First-principles data

- Mg₂TiGeO₆ [R3], hafnium dopant on a titanium site, 1 out of 4: MACE-MPA-0 (machine-learned potential) substitution energy -0.9 eV
- ZrNbCN [P4/mmm], phosphorus dopant on a carbon site, at a (001) biaxial strain of +3.6% (ordered structure's axes), site fraction 1/8: SevenNet-0 (machine-learned potential) substitution energy 0.0 eV
- Ba₂ZrRuO₆ [P4/mmm], strontium dopant on a barium site, 1 out of 8: r2SCAN+rVV10 (remark: doubtful: it includes the strain energy of another functional's geometry) substitution energy 0.2 eV
- Pt3PdSi4 [Pm], As substituting for Si (site 3 of 4), 1 in 16: GGA-PBEsol substitution energy 1.2 eV
- Ga₃AlSb₂As₂ [P4̄m2], zinc dopant on an aluminum site, 1 out of 4: GGA-PBEsol substitution energy 0.4 eV
- Heusler LuAu₂In, zinc dopant on a gold site, 1 out of 16: PET-OMat-S (machine-learned potential) substitution energy 0.9 eV
- AlCu [P6₃/mmc], gold dopant on a copper site, 1 out of 18: GGA-PBEsol substitution energy -0.3 eV
- BAl₃P₂As₂ [P3m1], zinc dopant on a boron site, 1 out of 4: DFT-LDA (remark: doubtful: it includes the strain energy of another functional's geometry) substitution energy -0.9 eV
- TaZrCN [P4/mmm], oxygen dopant on a nitrogen site, 1 out of 8: GGA-PBEsol substitution energy -1.4 eV
- Ga₄Se₃S [P3m1], arsenic dopant on a sulfur site, 1 out of 4: PBE+D3(BJ) substitution energy 1.6 eV
- Sn₂S₃Se [P3m1], arsenic dopant on a selenium site, 1 out of 4: MACE-MPA-0+D3(BJ) (machine-learned potential) substitution energy 1.4 eV
- BC8 C, substitutional boron impurity, 1 out of 32: GGA-PBEsol substitution energy 1.4 eV
- Y₂Sc₂AlN₅ [R3m], oxygen dopant on a nitrogen site (next to 6 Y), 1 out of 15: MACE-MPA-0 (machine-learned potential) substitution energy -3.5 eV
- InGa₂P₃ [P3m1], zinc dopant on a gallium site (site 1 of 2), 1 out of 8: vdW-DF-cx (remark: doubtful: it includes the strain energy of another functional's geometry) substitution energy 0.8 eV
- Na₂Cd₃S₄ [P4̄3m], magnesium dopant on a sodium site (site 2 of 2), 1 out of 8: PET-OMat-S (machine-learned potential) substitution energy -0.3 eV
- SiP, Se substituting for P (site 3 of 3) in a sheet, 1 in 18: GGA-PBE (remark: doubtful) substitution energy 0.9 eV
- InGa₂As₂Sb [Cm], germanium dopant on a gallium site, at a (001) biaxial strain of -1% (ordered structure's axes), site fraction 1/10: DFT-LDA (remark: doubtful: it includes the strain energy of another functional's geometry) substitution energy 1.0 eV
- TaWN₂ [Pmm2], hafnium dopant on a tantalum site, 1 out of 8: r2SCAN meta-GGA (remark: doubtful: it includes the strain energy of another functional's geometry) substitution energy -1.4 eV
- R8 Ge [R3̄], substitutional indium impurity (site 2 of 2), 1 out of 32: r2SCAN meta-GGA (remark: doubtful: it includes the strain energy of another functional's geometry) substitution energy 0.4 eV
- fluorite-type CoSi₂ [Fm3̄m], gold dopant on a cobalt site, 1 out of 8: rSCAN (remark: doubtful: it includes the strain energy of another functional's geometry) substitution energy 2.0 eV
- Ge₃N₄ [I4̄3d], aluminum dopant on a germanium site, 1 out of 12: GGA-PBE (remark: doubtful: it includes the strain energy of another functional's geometry) substitution energy -1.8 eV
- Ge5Si [P3m1], P substituting for Si, 1 in 4: r2SCAN meta-GGA (remark: doubtful: it includes the strain energy of another functional's geometry) substitution energy 0.5 eV
- Sc₅InN₆ [Cmmm], carbon dopant on a nitrogen site (site 1 of 4), 1 out of 12: GGA-PBE substitution energy 3.4 eV
- SnSiS₂Se₂ [C2], aluminum dopant on a silicon site, +3% (001) epitaxial strain ({110} in tetragonal indexing), dopant fraction 1/5: GGA-PBEsol substitution energy 0.4 eV